{"compound": "tetragonal ordered CdSnS0.5Te1.5", "space_group": "#99", "system": "in the unit cell of Pb2Sn2STe3", "method": "GGA-PBEsol", "spectral reflectance at 589 nm [%]": 54.92, "optical constant n at 589 nm": 4.043, "optical constant n at 193 nm": 1.251, "Im(ñ) at 193 nm": 1.701}
{"compound": "Ag2POF5", "space_group": "Imm2", "method": "HSE06", "ρ_calc [g/cc]": 3.941, "average nearest-neighbor distance ⟨dNN⟩ [Å]": 1.754, "b [Å]": 7.783, "avg. NN distance at the P site (6 neighbors) [Å]": 1.642}
{"compound": "tetragonal Cu2LaYS4", "space_group": "#119", "method": "PET-MAD-S 1.6 (machine-learned potential)", "volume [A^3/atom]": 21}
{"compound": "cubic CoPd", "space_group": "#221", "method": "GGA-PBEsol", "ΔHf [eV atom⁻¹]": 0.2}
{"compound": "monoclinic Cd2Sn2SiO8", "space_group": "#12", "system": "external pressure of 10 GPa", "method": "GGA-PBEsol", "remark": "doubtful: the cells may differ in a second way, such as a distortion that only some of them made, so their differences needn't come from the stated change", "directionally averaged hole effective mass (harmonic mean) [mₑ]": 1.726}
{"compound": "orthorhombic YAl", "space_group": "#63", "method": "PBEsol+SOC", "density of states within about 0.2 eV of the Fermi energy [states/eV per atom]": 1.180, "mean carrier speed at the Fermi energy [10⁵ m/s]": 2.692}
{"compound": "cubic MnCo2Al", "space_group": "#221", "method": "GGA-PBEsol", "spin polarization P close to the Fermi level [%]": 70.89, "highest spin magnetic moment among all atomic sites [μ_B]": 2.466, "ΔE vs. Fm-3m order [meV/atom]": 44.30}
{"compound": "trigonal ordered Hf0.5Ti0.5SeTe", "space_group": "#156", "method": "rev-vdW-DF2", "ΔHf [eV atom⁻¹]": -1.0}
{"compound": "monoclinic Te2PtS6", "space_group": "#12", "method": "HSE06+D3", "a [Å]": 11.96, "b [Å]": 3.583, "unit-cell edge length c [Å]": 11.19, "ρ_calc [g/cc]": 4.856, "average nearest-neighbor distance ⟨dNN⟩ [Å]": 2.428, "angle between the a and c axes of the conventional cell [deg]": 113.5}
{"compound": "tetragonal Sr2Ca2AsBiO", "space_group": "#107", "system": "(110) plane strained biaxially by -1.5%", "method": "GGA-PBEsol", "remark": "doubtful", "Im(ñ) at 589 nm": 0.851}
{"compound": "tetragonal In2NP", "space_group": "#129", "system": "external pressure of 2 GPa", "method": "r²SCAN", "a [Å]": 4.170, "unit-cell edge length c [Å]": 8.118, "ρ_calc [g/cc]": 6.461, "average nearest-neighbor distance ⟨dNN⟩ [Å]": 2.282, "average first-shell bond length around the In site [Å]": 2.206}
{"compound": "tetragonal ordered Cd0.4Hg0.4Zn0.2Se", "space_group": "#119", "system": "uniaxial [001] strain of +1%", "method": "GGA-PBEsol", "calculated band gap [eV]": 0.0}